{"formula": "GeO₂(110) (rutile, initially clean) + 3.7 HCl(ads) per nm²", "case": "1.07 nm² cell", "xc": "r²SCAN+rVV10", "remark": "from a provisional projection; sensitive to the slab's thickness", "ICOHP(Cl-Ge), mean for added Cl bonded to 1 Ge [eV]": -5.48, "mean Cl-Ge bond order (ICOBI) for added Cl bonded to 1 Ge": 0.68}